DFT results

## orthorhombic ZnTa<sub>2</sub>O<sub>6</sub> [No. 44], holes
r²SCAN + spin-orbit coupling results
Seebeck coefficient S at T = 900 K and doping concentration 1e+18 cm⁻³: 785 μV K⁻¹
Seebeck coefficient S at T = 900 K and doping concentration 1e+19 cm⁻³: 587 μV K⁻¹
Seebeck coefficient S at T = 900 K and doping concentration 1e+20 cm⁻³: 389 μV K⁻¹
Seebeck coefficient S at T = 900 K and doping concentration 1e+21 cm⁻³: 198 μV K⁻¹

## tetragonal CaIrGe<sub>3</sub> [No. 107]
r²SCAN results
unscreened plasma energy ħω_pl: 4.2 eV
v<sub>F</sub>,rms: 0.65 ×10⁶ m/s
electronic density of states N(E<sub>F</sub>) for both spin directions: 0.31 per eV per atom
dimensionless electron–phonon coupling (EPC) strength λ: 0.49
transport electron-phonon coupling constant: 0.47
phonon energy at 50% of the integrated transport EPC strength λ<sub>tr</sub>: 14 meV